Calculated properties

## TiSnSe4 [C2/m]
LDA results
remark: doubtful: it includes the strain energy of another functional's geometry
formation energy: -0.7 eV per atom

## NbW<sub>3</sub>Se<sub>8</sub> [No. 25]
r²SCAN+rVV10 results
formation energy: -0.7 eV per atom

## Cd<sub>8</sub>S<sub>4</sub>TeSe<sub>3</sub> [No. 156]
PET-OMAD-S (machine-learned potential) results
formation energy: -0.6 eV per atom

## Co<sub>3</sub>Ir<sub>6</sub>Ag<sub>2</sub>Cu [No. 6]
SevenNet-l3i5 (machine-learned potential) results
formation energy: 0.1 eV per atom

## Al<sub>4</sub>BP<sub>5</sub> [No. 8]
r2SCAN results
formation energy: -0.6 eV per atom

## GeSiO<sub>4</sub> [No. 4]
PBE+D3 results
remark: doubtful: it includes the strain energy of another functional's geometry
formation energy: -2.1 eV per atom

## Sr<sub>3</sub>TaNb<sub>2</sub>O<sub>9</sub> [No. 164]
PBEsol results
formation energy: -2.9 eV per atom

## Ga6P2As3Sb [Cm]
PBEsol results
formation energy: -0.3 eV per atom

## Cs<sub>4</sub>Te<sub>5</sub>Se [No. 8]
revPBE results
remark: doubtful: it includes the strain energy of another functional's geometry
formation energy: -0.8 eV per atom

## InGa<sub>2</sub>Al<sub>3</sub>P<sub>6</sub> [No. 8]
PW91 results
remark: doubtful: it includes the strain energy of another functional's geometry
formation energy: -0.5 eV per atom

## TiSnS<sub>4</sub> [No. 74]
SevenNet-0 (machine-learned potential) results
formation energy: -0.8 eV per atom

## YVAs4 [Pmn21]
LDA results
formation energy: -0.6 eV per atom

## boron thiophosphate (BPS<sub>4</sub>) [No. 82]
SevenNet-0+D3(BJ) (machine-learned potential) results
formation energy: -0.4 eV per atom

## Ca<sub>3</sub>Ag<sub>3</sub>As<sub>2</sub>P [No. 189]
r2SCAN results
remark: doubtful: it includes the strain energy of another functional's geometry
formation energy: -0.9 eV per atom

## HfZr2Ti2N5 [C2/m]
PET-OMat-S (machine-learned potential) results
formation energy: -1.8 eV per atom

## ScGa<sub>3</sub>Al<sub>2</sub>N<sub>6</sub> [No. 8]
PBEsol results
formation energy: -1.1 eV per atom

## HfPbGeSiO<sub>8</sub> [No. 2]
PBE results
formation energy: -2.0 eV per atom

## ZrTiSi4 [Amm2]
SevenNet-l3i5 (machine-learned potential) results
formation energy: -0.6 eV per atom

## AuInSn [No. 38]
SCAN results
remark: doubtful: it includes the strain energy of another functional's geometry
formation energy: -0.3 eV per atom

## gallium selenide (GaSe) [No. 187], two-dimensional structure, 1-layer slab
PBE+D3(BJ) results
formation energy: -0.5 eV per atom

## MgCd<sub>3</sub>O<sub>4</sub> [No. 215]
PBEsol results
formation energy: -1.4 eV per atom

## L12 PdPt<sub>3</sub>
PET-OMat-S (machine-learned potential) results
formation energy: 0.0 eV per atom

## Y<sub>2</sub>GeSiO<sub>7</sub> [No. 8]
SCAN results
remark: doubtful: it includes the strain energy of another functional's geometry
formation energy: -3.2 eV per atom

## Cs<sub>2</sub>Pd<sub>3</sub>S<sub>4</sub> [No. 69]
r2SCAN results
remark: doubtful: it includes the strain energy of another functional's geometry
formation energy: -0.9 eV per atom

## Al<sub>3</sub>InAsSb<sub>3</sub> [No. 6]
PET-OMAD-S (machine-learned potential) results
formation energy: -0.1 eV per atom

## Ta5MoC6 [C2/m]
PBEsol results
formation energy: -0.6 eV per atom

## MoReS4 [Cm], sheet, 1 layer
PET-OMAD-S (machine-learned potential) results
remark: doubtful: it includes the strain energy of another functional's geometry
formation energy: -0.7 eV per atom

## cesium nickel chloride (CsNiCl<sub>3</sub>) [No. 194]
rSCAN results
remark: doubtful: it includes the strain energy of another functional's geometry
formation energy: -1.6 eV per atom

## NbSe2 [P63/mmc]
r²SCAN+rVV10 results
formation energy: -1.0 eV per atom

## Cd<sub>3</sub>CoSe<sub>4</sub> [No. 38]
PET-OMat-S (machine-learned potential) results
formation energy: -0.4 eV per atom

## CsCl-type LiAg
PBE results
remark: doubtful: it includes the strain energy of another functional's geometry
formation energy: -0.2 eV per atom

## K<sub>2</sub>AgBi [No. 63]
RPBE results
remark: doubtful: it includes the strain energy of another functional's geometry
formation energy: -0.4 eV per atom